First-principles data

NH$_2$/NH-terminated amorphous Si$_3$N$_4$ (4.3 NH$_2$/nm², 4.3 NH/nm²), reaction EtSH → SEt* + H* (by S-H scission, opening one of the surface's Si-N bonds; EtSH = ethanethiol), 1.16 nm² supercell | r2SCAN+rVV10 (remark: this method missed its lab check on barriers; its edge-sharing tetrahedra may be unusually reactive; one patch of a glass that a learned potential made; the slab has a lower form) | transition-state energy relative to the adsorbed state: 0.73 eV | E$_{TS}$ relative to the separated reactants: 0.07 eV
Si(100)-(2×1) passivated with one F per dimer atom (two per dimer), etch step (*Ge)2SiF2 → the surface without it + SiF2(g) (SiF2 leaving; once the site has reacted with 1 F2; Ge in place of two of the site's Si neighbours), 1.18 nm² surface cell | RPBE//r2SCAN+rVV10 (remark: r2SCAN+rVV10 missed its lab check on barriers; a higher saddle may lie on the way; the saddle covers only part of the step) | ΔE‡: 1.91 eV | transition-state energy relative to the adsorbed products: 0.29 eV | E$_a$,overall (largest rise from any state to a later one, incl. desorption): 1.91 eV
(001) facet of CuCl$_2$, ligand transfer Cl* + HCOOH → HCOO* + HCl, which hands HCOO to a top Cu atom (originally bonded to 4 Cl), 1.67 nm² surface cell | HSE06-D3(BJ)//r2SCAN+rVV10 (remark: r2SCAN+rVV10 missed its lab check on barriers; a lower magnetic state may exist; its electronic state is in doubt; the saddle may be that of another motion) | intrinsic barrier from the adsorbed state: 2.22 eV | transition state energy with respect to the separated reactants: 1.99 eV | transition-state energy relative to the adsorbed products: 1.40 eV | E$_a$,overall (largest rise from any state to a later one, incl. desorption): 2.22 eV
a-SiO$_2$ surface, OH coverage 4.1 nm⁻², etch step (*O)3Si(OH) + HF(g) + NH3(g) → (*O)2SiF(OH) + *OH + NH3(g) (HF breaking the Si-O back bond, with NH3 as the proton's relay), initial d(Si–O) = 1.60, 1.63, 1.64, 1.64 Å at one Si site, 1.45 nm² supercell | ωB97M-V//r2SCAN+rVV10 (remark: r2SCAN+rVV10 missed its lab check on barriers; a higher saddle may lie on the way; one patch of a glass that a learned potential made; one site of one small amorphous model; the saddle covers only a later part of the step; the surface is metastable, as it has a lower form) | intrinsic barrier from the adsorbed state: 0.75 eV | transition state energy with respect to the separated reactants: -0.88 eV
pristine Mo(110), reaction Mo(NMe2)4 → C8H23MoN4* + H* (by C-H scission; Mo(NMe2)4 = tetrakis(dimethylamido)molybdenum) at a full inhibitor layer of butanethiol (bound by BuSH → C4H9S* + ½ H2; 5.9 per nm²), less one molecule per cell,, 1.54 nm² supercell | optB88-vdW//r2SCAN+rVV10 (remark: not checked against measurements; a higher saddle may lie on the way; an unconfirmed saddle; its electronic state is in doubt) | transition-state energy relative to the adsorbed state: 3.63 eV
model native oxide of Cu: Cu$_2$O(100), bridging OH coverage 5.6 per nm², reaction RuCpEt(CO)2 → Ru(C5H5)(CO)2* + Et* (RuCpEt(CO)2 = dicarbonyl(cyclopentadienyl)(ethyl)ruthenium), 1.43 nm² supercell | HSE06-D3(BJ)//r2SCAN+rVV10 (remark: r2SCAN+rVV10 missed its lab check on barriers; the saddle covers only part of the step) | transition-state energy relative to the adsorbed state: 1.87 eV | E$_{TS}$ relative to the separated reactants: 0.94 eV
amorphous HfO$_2$ surface bearing 6.7 OH groups per nm², reaction Si(nBu)(OH)3 → C4H11O3Si* + H* (by O-H scission; Si(nBu)(OH)3 = butyltrihydroxysilane), 1.19 nm² supercell | ωB97M-V//r2SCAN+rVV10 (remark: r2SCAN+rVV10 missed its lab check on barriers; one patch of a glass that a learned potential made; other bonds change too) | transition-state energy relative to the adsorbed state: 0.33 eV | E$_{TS}$ relative to the separated reactants: -1.63 eV
Si$_{0.5}$Ge$_{0.5}$(100)-(2×1) slab whose dimer atoms each carry one H, reaction Si-H* + Hf(NMe2)4 → Si-Hf(NMe2)3* + HNMe2 (ligand exchange on a hydrogen-ended surface), 1.22 nm² surface cell | rev-vdW-DF2//r2SCAN+rVV10 (remark: not checked against measurements; a lower path may exist; one random arrangement of the alloy) | forward reaction barrier from the adsorbed state: 0.49 eV | E$_{TS}$ relative to separated reactants: -0.13 eV | energy barrier of the reverse surface reaction, from adsorbed products: 0.24 eV | E$_a$,overall incl. desorption (largest energy increase from any state to a later one): 0.49 eV
amorphous Al$_2$O$_3$ surface bearing 7.2 OH groups per nm², reaction aniline → NHPh* + H* (by N-H scission), 1.11 nm² supercell | r2SCAN+rVV10 (remark: this method missed its lab check on barriers; one patch of a glass that a learned potential made; other bonds change too; the slab has a lower form) | transition-state energy relative to the adsorbed state: 1.32 eV | E$_{TS}$ relative to the separated reactants: -0.13 eV
4H-SiC(11$\bar{2}$0), otherwise H-terminated, reaction C2H2(g) → C2H2* (addition to dangling bonds; one C atom bonds to the bare site) at a bare Si atom, neighbouring C site occupied by H, cell area 1.07 nm² | rev-vdW-DF2//r2SCAN+rVV10 (remark: r2SCAN+rVV10 missed its lab check on barriers; the saddle covers only part of the step; the saddle may be that of another motion) | E$_a$ (relative to the path's starting point): 0.05 eV | E$_{TS}$ relative to separated reactants: -0.13 eV
bare TiN(100), reaction GaMe3 → C3H8Ga* + H* (by C-H scission, on the surface's metal atoms; GaMe3 = trimethylgallium), 1.16 nm² cell | rev-vdW-DF2//r2SCAN+rVV10 (remark: r2SCAN+rVV10 missed its lab check on barriers) | transition-state energy relative to the adsorbed state: 1.84 eV | E$_{TS}$ relative to the separated reactants: 0.63 eV
clean (111)B surface of InAs with 2×2 reconstruction, reaction H2S(g) → SH* + H* (dissociative adsorption) at two atoms of one trimer (bare As and bare As), 1.92 nm² surface cell | ωB97M-V//r2SCAN+rVV10 (remark: r2SCAN+rVV10 missed its lab check on barriers) | forward reaction barrier from the adsorbed state: 2.04 eV | E$_{TS}$ relative to separated reactants: 1.77 eV | max(E$_j$ − E$_i$) over all states i and later states j of the reaction path: 2.04 eV
clean Ge(001)-2×1, strained by +1.5% in its plane, reaction SiH4(g) → SiH3* + H* (dissociative adsorption) at the two atoms of one dimer (bare Ge and bare Ge), 2.64 nm² cell | RPBE//r2SCAN+rVV10 (remark: r2SCAN+rVV10 missed its lab check on barriers) | forward reaction barrier from the adsorbed state: 0.51 eV | E$_{TS}$ relative to separated reactants: 0.70 eV | energy barrier of the reverse step: 1.55 eV | max(E$_j$ − E$_i$) over all states i and later states j of the reaction path: 0.70 eV
alpha-AlF$_3$ (01$\bar{1}$2) slab with one surplus AlF$_3$ formula unit on the surface, ligand transfer F* + BBr3 → Br* + BFBr2, which hands Br to the added Al atom (originally bonded to 5 F), 1.92 nm² surface cell | r2SCAN+rVV10 (remark: this method missed its lab check on barriers; the barrier may be largely the molecule's release from another site) | intrinsic barrier from the adsorbed state: 0.88 eV | transition state energy with respect to the separated reactants: 0.14 eV | transition-state energy relative to the adsorbed products: 1.24 eV | E$_a$,overall (largest rise from any state to a later one, incl. desorption): 0.88 eV